MoZrO$_{4}$ (No. 65), (110) face / r2SCAN / specific surface energy 1.32 J/m²
AgAlTe2 (I-42d), (211) surface / r2SCAN+rVV10 / specific surface energy 0.54 J/m²
LiP (P21/c), (001) surface / r2SCAN / specific surface energy 0.36 J/m²
ZnFeO(PO4) (Cc), (111) surface / r2SCAN+U (remark: perhaps lowered by a distortion) / specific surface energy 0.88 J/m²